First-principles data

1. 3C-CSi [No. 216], Ta_{C}, defect charge +3, off-center Ta resembling an interstitial next to a vacancy, scattering by free carriers excluded, 1e20 defects per cm³: r2SCAN + T-matrix and Boltzmann transport (remark: this method missed its lab check on dopants that give free carriers; the defect's scattering is probably a little low; may not be converged in the phonon mesh) kL (T = 300 K, boundary scattering length 20 nm) 22.9 W/m-K, kL (T = 300 K, boundary scattering length 100 nm) 38.9 W/m-K, kL (T = 300 K, boundary scattering length 1000 nm) 52.8 W/m-K
2. wurtzite GaN [P63mc], Al on Ga's site, neutral, 1e20 defects/cm³, averaged over directions: HSE06 (partly with r2SCAN force constants) + T-matrix and Boltzmann transport (remark: the same calculation in r2SCAN missed its lab check) LTC at room temperature with the defect modelled solely by its mass difference ΔM 180 W/m-K, phonon thermal conductivity at room temperature with defect-induced force-constant changes but no mass difference 230 W/m-K
3. zinc-blende BP [F-43m], Sn on P's site, charge -1, no free-carrier scattering, 1e20 defects/cm³: r2SCAN + T-matrix and Boltzmann transport (remark: this method missed its lab check on dopants that give free carriers) kL (T = 300 K, boundary scattering length 20 nm) 27.1 W/m-K, kL (T = 300 K, boundary scattering length 100 nm) 58.6 W/m-K, kL (T = 300 K, boundary scattering length 1000 nm) 91.5 W/m-K
4. BN [No. 216], C_{B}, neutral charge state, 1 unpaired electron, defect concentration 1 × 10²⁰ cm⁻³: HSE06 (partly with r2SCAN force constants) + T-matrix and Boltzmann transport (remark: the same calculation in r2SCAN missed its lab check; leaves out scattering by the defect's spin or reorientation) kL (T = 300 K, boundary scattering length 20 nm) 62.7 W/m-K, kL (T = 300 K, boundary scattering length 100 nm) 176 W/m-K, kL (T = 300 K, boundary scattering length 1000 nm) 393 W/m-K
5. C [Fd-3m], Ni on C's site, charge -1, 3 unpaired electrons, no free-carrier scattering, 1e20 defects/cm³: HSE06 (partly with r2SCAN force constants) + T-matrix and Boltzmann transport (remark: the same calculation in r2SCAN missed its lab check on dopants that give free carriers; leaves out scattering by the defect's spin or reorientation; from a small supercell, whose images affect the defect strongly) kL (T = 300 K, boundary scattering length 20 nm) 64.4 W/m-K, kL (T = 300 K, boundary scattering length 100 nm) 176 W/m-K, kL (T = 300 K, boundary scattering length 1000 nm) 344 W/m-K
6. α-Ga2O3 [No. 167], F_{O}, defect charge +1, conc. 1E20 cm-3, w/o free-carrier scattering, directional avg.: HSE06 (partly with r2SCAN force constants) + T-matrix and Boltzmann transport (remark: the same calculation in r2SCAN missed its lab check on dopants that give free carriers; the defect's scattering is probably a little low) kL (T = 300 K, boundary scattering length 20 nm) 5.53 W/m-K, kL (T = 300 K, boundary scattering length 100 nm) 8.38 W/m-K, kL (T = 300 K, boundary scattering length 1000 nm) 12.1 W/m-K
7. zinc blende AsGa, N_{i}, 1×10²⁰ cm⁻³ of defects in the -1 charge state, neglecting phonon-carrier scattering: PBEsol (partly with r2SCAN force constants) + T-matrix and Boltzmann transport (remark: the same calculation in r2SCAN missed its lab check on dopants that give free carriers; the defect's scattering is probably a little low; from a small supercell, whose images affect the defect strongly; rough, as it relaxed to another structure than r2SCAN's; that move may be an artifact of one k-point; rough, as its distortion may be an artifact of one k-point) lattice thermal conductivity κL at room temperature with the defect modeled as a massless force-constant perturbation 17.7 W/m-K
8. wurtzite AlN [No. 186], Re_{Al}, charge state +2, 2 unpaired electrons, free-carrier scattering neglected, directionally averaged: r2SCAN + T-matrix and Boltzmann transport (remark: this method missed its lab check on dopants that give free carriers; the defect's scattering is probably a little low; leaves out scattering by the defect's spin or reorientation) κph (T = 300 K, n_def = 1 × 10¹⁷ cm⁻³) 340 W/m-K, κ_lat(300 K) at a defect concentration of 1×10¹⁸ cm⁻³ 317 W/m-K, κL at room temperature with 1 × 10¹⁹ defects/cm³ 237 W/m-K, kph (300 K, defect conc. 1e20 cm⁻³) 101 W/m-K, lattice thermal conductivity at room temperature for a defect concentration of 1 × 10²¹ cm⁻³ 24.8 W/m-K